## SrFePdGe2 in I-4m2, (100) surface, 8.5 Å film
MACE-MPA-0 (machine-learned potential) results
E_surf: 1.02 J m-2

## MgCd2Se3 in P3m1
PBE0@PBE results
computed largest spacing between adjacent energy levels near the Fermi level: 2.475 eV
computed energy of the lowest unoccupied state relative to the highest occupied state: 2.475 eV

## ordered RhSi0.5Ge0.5 (010) surface in Pmc21, 6.4 Å film
DFT (r2SCAN) results
electron work function: 4.38 eV

## Cu, (0001)-oriented film, about 10 Å thick
DFT (r2SCAN) results
N(E) within ~0.2 eV of EF: 0.337 states/eV per atom

## Ge7Si3 in P1
DFT (PBE) results
a-axis lattice constant: 4.008 Å
b-axis length: 4.008 Å
c-axis lattice parameter: 16.54 Å

## L11 CoPt
DFT (PBE) results
a-axis lattice constant: 2.700 Å
c-axis lattice parameter: 12.93 Å
crystallographic density Dx: 15.50 g/cm3
mean nearest-neighbour distance: 2.660 Å
separation of the closest pair of atoms: 2.660 Å
expt.: CoPt (P4/mmm): density = 15.5 g/cm³

## VWCo2Si2 (010) surface in Pmc21, 13.6 Å film
DFT (r2SCAN) results
remark: doubtful: it includes the strain energy of another functional's geometry
E_surf: 3.14 J m-2

## TaO2 (110) surface in I41/amd, 7.1 Å film
DFT (PBEsol) results
E_surf: 2.04 J m-2

## MoGeSi (110) surface in C2/m, 12.0 Å film
MACE-MPA-0 (machine-learned potential) results
E_surf: 1.86 J m-2

## Sc3In2GaN6 in P3m1
DFT (r2SCAN) results
harmonic average of the effective mass of holes over crystal directions: 0.624 m_e

## B2O3 in R-3c, two-dimensional structure, 1 layer
r2SCAN+rVV10 results
formation energy: -2.50 eV/atom

## Sr2H3I (11-20) surface in P-3m1, 6.4 Å film
DFT (PBE) results
film thickness t from the outermost nuclear positions: 4.747 Å
separation of the closest pair of atoms: 2.276 Å

## Cu6BrF2I3 in P31m
DFT (PBEsol) results
crystallographic density Dx: 5.804 g/cm3
mean nearest-neighbour distance: 2.265 Å
a-axis lattice constant: 6.889 Å
c-axis lattice parameter: 6.125 Å
mean interatomic distance between bromine and its 4 nearest neighbouring atoms: 2.452 Å
mean interatomic distance between fluorine and its 4 nearest neighbouring atoms: 2.207 Å

## Li6ZnCl8 in Fm-3m, F_i^0 center, 30-atom cell, from the pure elements
SevenNet-0 (machine-learned potential) results
energy of formation: -0.66 eV

## rhombohedral perovskite LaGaO3 (11-20) surface, 11.2 Å film
MACE-MPA-0 (machine-learned potential) results
E_surf: 0.96 J m-2

## HfZr2TiN4 in R3m
MACE-MPA-0 (machine-learned potential) results
Hill-averaged shear modulus GH: 132.9 GPa
Hill-averaged Young's modulus: 340.4 GPa
C11: 433.0 GPa
C12: 163.3 GPa
C13: 181.5 GPa
C33: 408.7 GPa

## AlIn3Sb4 in P-43m
rSCAN results
remark: doubtful: it includes the strain energy of another functional's geometry
formation energy: -0.25 eV/atom

## Bi2Sb2Te5Se (010) surface in Cm, 4.3 Å film
DFT (PBE) results
ionization energy: 5.00 eV

## Sn2SeS3, sheet
DFT (LDA) results
ionization energy: 6.56 eV

## YCrO3 in Pnma, (100) surface, 5.5 Å film
DFT (PBEsol) results
remark: not the ground state
computed band gap: 0.40 eV

## ordered ZnS0.5Te0.5 (11-20) surface in R3m, 4.0 Å film
HSE06@PBE results
computed band gap: 3.60 eV
expt.: bulk ZnS0.5Te0.5 (alloy): band gap = 2.36 eV

## CoNiSi4 in C2/m
optB88-vdW results
remark: doubtful: it includes the strain energy of another functional's geometry
formation energy: -0.34 eV/atom

## In3Ga3As2P3Sb in Pm
HSE03 results
remark: doubtful: it includes the strain energy of another functional's geometry
enthalpy of mixing ΔH_mix from the Pm end members In3Ga3As5Sb and In3Ga3P5Sb: 3.619 meV/atom

## TaNbN in P3m1
r2SCAN+SOC results
remark: doubtful: it includes the strain energy of another functional's geometry
formation energy: -0.92 eV/atom